cubic Hf3N4 (space group I-43d); a thermal average over PBEsol's bands (fitted to HSE06's, with spin-orbit coupling); conductivity effective mass of electrons 0.42 m0